1. boron nitride (F-43m), N recoil, 4-fold coordinated by B, 184 atoms in the cell, 0 K, knock-on direction ≈3° from [-1-1-1] and 3° from an outward bond vector, B atom 1.6 Å ahead and 0.1 Å off that line, one run with recoil energy 97.2 eV: r2SCAN molecular dynamics number of B lattice sites left unoccupied 1, number of N lattice sites left unoccupied 0.00, final count of defect atoms (interstitials + shifted atoms + antisites) 3, number of replacement atoms (excluding antisites) 0.00, final PKA distance d_final from its starting site 0.1 angstrom